In on Si's site next to interstitial Cr in diamond cubic Si (space group Fd-3m) (charge 0, spin 5/2, about C3v symmetry, nucleus: Cr with 9 Si at 2.50 to 2.81 Å and 1 In at 2.64 Å, part of the defect and with the most spin) was studied in PBEsol on HSE06 geometries (remark: transition-metal guests' couplings missed their lab check; the orbital term is left out, and may be large), where its Fermi contact hyperfine coupling of ⁵³Cr equals 13.0 MHz and its b(⁵³Cr) (hyperfine convention A∥ = a_iso + 2b) equals 0.06 MHz.